Simulation summary

Within r²SCAN+rVV10, an N atom (bonded to N and O) of intact adsorbed N2O on hydroxylated (001) surface of monoclinic HfO₂ with 7.6 bridging OH groups per nm² (coverage 0.95 per nm²) is found to have a bond length N-N of 1.12 Å, a bond length N-O of 1.19 Å and a height above the adsorbate-free surface's top heavy atom of 1.9 Å.